With G0W0@ωB97X-D3(BJ)//ωB97X-D3(BJ), we obtain for gaseous Cu(acac)(PF3) (name: (acetylacetonato)(trifluorophosphine)copper) (remark: not checked against measurements) an electron binding energy of occupied level 31, numbered downward from the highest with degenerate levels taken together of 40.3 eV.

With PBE0-D3(BJ)//ωB97X-D3(BJ), we obtain for the reactant adduct in the vapor-phase ligand-exchange step SiH2I2 + Al(C2H5)3 → SiH2ICH2CH3 + Al(C2H5)2I (calculated as a singlet) (remark: not checked against measurements) a ΔH_298 with respect to the isolated reactants of -33.0 kJ/mol.

Calculations on interstitial Mn (Mn_i) in WO3 in P21/c, monoclinic with hybrid DFT (HSE06) yield a shortest Mn–O bond length, q = +7 of 1.85 Å, a shortest Mn–O bond length, q = +4 of 1.86 Å, a shortest Mn–O bond length, q = +3 of 1.91 Å, a shortest Mn–O bond length, q = +2 of 2.13 Å and a shortest Mn–O bond length, q = +1 of 2.09 Å.

Calculations on the V_Nb–O complex in NbN in P-6m2, hexagonal (O coordinated by 2 Nb and 4 N) with PBEsol on rescaled r²SCAN geometries (remark: not checked against measurements) yield a binding energy Eb between the vacancy and the O interstitial (zero-point vibrations omitted, positive if binding is favourable) of 1.06 eV and a zero-point-corrected vacancy binding energy E_bind of interstitial O (ZPE from r2SCAN, positive when binding is favorable) of 1.09 eV.

With r²SCAN with a full core hole, we obtain for an O atom (neighbours Ga at 1.84 Å (which has 4 O), Ga at 1.86 Å (4 O), Ga at 2.05 Å (5 O), In at 2.50 Å (7 O)) in amorphous In-Ga-Zn-O (In:Ga:Zn = 1:4:1) (quenched, defect-free, sample ID 5, 1 eV broadening applied, energy calibrant: measured ZnO peak) (remark: such values missed their lab check; a learned potential made the glass) an O K-edge XANES onset energy at σ = 0.25 Mb of 533.15 eV, a normalized first moment of the O K-edge XAS spectrum over 528–548 eV of 538.86 eV, an O K-edge XANES peak energy (peak 1 of 2) of 535.1 eV and an O K-edge absorption peak energy (2nd of 2 peaks) of 540.1 eV.

Calculations on a surface Si atom (bonded to 3 N, and to N of the adsorbate; 0.2 Å below the adsorbate-free surface's top heavy atom; Si-N 1.63 to 1.79 Å, Si-adsorbate N 1.86 Å) beside intact adsorbed SiH2(NEt2)2 on clean β-Si3N4(0001) slab (adsorbate coverage of 0.67 per nm²) with PBEsol ΔSCF on r²SCAN+rVV10 geometries (remark: its lab check passed, but had no case like this; the surface is metastable, as it has a lower form; partly dissociated, with a bond stretched by over 18%; at best metastable, as a reacted form is lower) yield a Si 2p3/2 BE (vs. E_vac of the adsorbate-free surface, one-point calibration to experiment) of 106.68 eV and a XPS chemical shift of Si 2p3/2 from the substrate component of -0.04 eV.

With RPBE//rev-vdW-DF2, we obtain for the reaction WO2Cl2* + Si* → WO2Cl* + SiCl* on Si-terminated tetragonal WSi2(112) precovered with 12.9 O per nm² (supercell area of 1.24 nm²) (remark: the barrier may be far too high, as the path may not begin at the reactant's lowest pose; the surface itself rearranges; the layer rearranges into a higher form than its reference, and a lower one may exist; may include a further rebuilding of the surface; only an estimate, as no saddle converged; it binds differently on the clean surface) a TS energy shift, covered minus clean surface, gas-referenced of 5.64 eV.

With binary-encounter-Bethe (BEB) theory on G0W0 levels//ωB97X-D3(BJ), we obtain for gaseous SiCl3 (name: silicon trichloride) (remark: this method missed its lab check) a total electron-impact ionization cross section at the peak of 13.0 Å².

Calculations on the reactant complex of the gas-phase abstraction W((CH3)3CN)2(N(CH3)2)2 + OH → W((CH3)3CN)2(CH3NCH2)(N(CH3)2) + H2O (spin doublet) with PBE0-D3(BJ)//ωB97X-D3(BJ) (remark: not checked against measurements) yield a ΔH_298 with respect to the isolated reactants of -162.7 kJ/mol.

With RPBE//rev-vdW-DF2, we obtain for HI* on CsCl-structured RuSi(110), Ru/Si-terminated, precovered with 5.1 I nm⁻² (supercell area of 0.97 nm²) (remark: the same calculation in rev-vdW-DF2 missed its lab check on clean surfaces) an adsorption energy E_ads (negative = bound) of 0.35 eV and a change in adsorption energy relative to the clean surface (positive = weaker binding) of 0.37 eV.

Calculations on Pd at the Zr position (Pd_Zr) in monoclinic ZrO2 (net magnetization 1 μB (q = -3), 0 μB (q = -4)) with HISS (remark: it has rearranged away from the named sites; a lower electronic state was found; such values missed their lab check) yield a vertical photoionisation energy for electron release from charge state -4 of 2.60 eV.

Calculations on a Re adatom on Cu(110) with r²SCAN+rVV10 (remark: this method missed its lab check on barriers; the adatom is metastable, as it's lower once it enters or rearranges the surface; functionals disagree on its spin) yield an adatom migration barrier for hopping in the second most favourable direction of 1.601 eV and an energy barrier for the exchange mechanism with a surface atom of 0.103 eV.

With hybrid DFT (HSE06), we obtain for Be at the Si position (Be_Si) in zinc-blende SiC (net magnetization 2 μB (q = 0), 1 μB (q = -1)) (remark: the spin is unsure; from an extrapolated curve; such values missed their lab check) a relaxation energy in charge state 0, from the equilibrium geometry of charge state -1 of 0.35 eV and an electron–phonon coupling strength (Huang–Rhys factor) in charge state 0, from the geometry of charge state -1 of 6.1.

With r²SCAN+rVV10, we obtain for the reaction H2(g) → H* + H* (dissociative adsorption) at the two atoms of one dimer (bare As and bare As) on β phase of the clean AlAs(001)-c(4×4) surface (middle dimer of the dimer group, 1.28 nm² slab cell) (remark: other bonds change too) a ZPE contribution to the overall reaction energy, from the separated reactants to the product of 0.13 eV.

Calculations on random substitution of nitrogen by boron in ZrN in Fm-3m, cubic (c = 12.0/100 per lattice site, or 24% relative to N sites only) with DFT (PBEsol) yield a ρ_calc of 7.01 g cm⁻³ and a ΔV/V0 vs. the defect-free crystal with equal site count (uncertainty ≥ 0.5 percentage points) of 4.7 %.

With PBEsol on HSE06 geometries, we obtain for a Ge–Zn defect pair (Ge_Ga–Zn_Ga) in beta-Ga2O3 in C2/m, monoclinic (charge +1, spin 1/2, on the Ga site with 4 O at a mean 1.84 Å and the Ga site with 4 O at a mean 1.84 Å, about C1 symmetry, nucleus: Ga with 4 O at 1.81 to 1.91 Å, 1.91 Å from the atom with the most spin) (remark: the isotropic part lacks core polarization) a ⁶⁹Ga isotropic hyperfine coupling of -53.4 MHz and a ⁶⁹Ga anisotropic hyperfine parameter b (A∥ = a + 2b) of -1.16 MHz.

With PBEsol ΔSCF on r²SCAN+rVV10 geometries, we obtain for an O atom (in O2; bonded to O, and to Pd of the surface) of reacted O3 (split into O2 (on Pd) and O (on Pd)) on Pd(111) (clean surface) (adsorbate coverage of 0.95 per nm²) (remark: other products may be lower) an O 1s core-level binding energy (CLBE, Fermi-level reference, aligned to one measured peak) of 530.86 eV.

With RPBE//r²SCAN+rVV10, we obtain for the etch step (*Ge)3GeH + Cl2(g) → (*Ge)2GeHCl + *GeCl (Cl2 breaking the Ge-Ge back bond) on (111) surface of germanium with every outermost atom terminated by a single hydrogen atom (cell area 1.25 nm²) (remark: not checked against measurements; a ligand bridges two atoms, which the equation doesn't show; other bonds change too) a ΔE (separated reactants → product) of -0.28 eV.

With optB88-vdW//rev-vdW-DF2, we obtain for the reaction Ti(N(CH3)2)2Cl2* → Ti(N(CH3)2)2Cl* + Cl* on Al-terminated Al3Ti(110) precovered with 8.6 C per nm² (supercell area of 1.4 nm²) (remark: the same calculation in rev-vdW-DF2 missed its lab check on clean surfaces' barriers; the layer has a lower arrangement that the search missed; the barrier may be too high, as the path starts above the reactants' lowest state; the surface itself rearranges; counts from the reactant's rearranged layer; may include a further rebuilding of the surface; the barrier may be too low, as DFT didn't follow the whole path) an apparent activation energy relative to the gas-phase reactant of -3.15 eV and a TS energy shift, covered minus clean surface, gas-referenced of -1.43 eV.

Calculations on one rhenium atom on an unsupported 1H-phase WSe2 monolayer with one selenium vacancy on the upper side with r²SCAN+rVV10 (remark: not checked against measurements; from below, a trap on the path costs more to leave; assumes that the spin changes freely; leaving the opening costs more) yield a through-layer migration barrier for an atom landing on the upper face, relative to its landing site of 2.50 eV and an out-of-plane diffusion barrier across the sheet from the bottom side, from the landing site of 0.67 eV.

Calculations on polar orthorhombic (Pca21) ZrO2 with Be on 3.12% of the cation sites and compensating vacancies on 1.56% of the O sites ((001) film at -2% biaxial strain, one quasi-random Zr31BeO63 cell, uniform polarization reversal through the tetragonal structure) with DFT (r2SCAN) (remark: the same calculation in r2SCAN+rVV10 missed its lab check; real films switch at far lower fields) yield an intrinsic switching field from the maximum slope of the energy path, forward of 7.3 MV/cm and an intrinsic coercive field for backward switching, from the steepest slope of the energy path of 11.6 MV/cm.

With ωB97M-V/C-PCM//B3LYP-D4, we obtain for the aqueous cleavage of the Zn-O bond of Zn(OH)(H2O)2-OZn(OH)(H2O)2 (a cluster model of an oxide of In, Ga, Zn or Sn, such as IGZO or ITO) by H2O2 (keeping its O-O bond) (explicit solvation by 3 further H2O, 1 mol dm⁻³ etchant, mechanism in which the metal first coordinates the new ligand) (remark: this method missed its lab check; includes the metal's uptake of water; the metal may hold too few waters; forms with a further bridge, which can be much lower, were left out) a Gibbs free energy of the intermediate (bond intact, new non-water ligand on the metal) relative to the separated reactants at 25 °C of -20.3 kJ/mol and a Gibbs free energy of the product complex relative to the separated reactants at 25 °C of 0.3 kJ/mol.

With RPBE at r²SCAN's lattice, we obtain for Mg on Ga's site next to interstitial Be in wurtzite GaN in P63mc (charge +1, Cs symmetry, local vibrational mode: the 3rd highest of 8, mostly of atoms other than the defect's Be, in a phonon gap) (remark: its lab check passed, but had no case like this) an ω_harm of 503 cm^-1.

With DFT (PBEsol), we obtain for a Ga adatom on Mo(110) (remark: the same calculation in r2SCAN+rVV10 missed its lab check on barriers) a ΔE_hop, easy direction of 0.430 eV.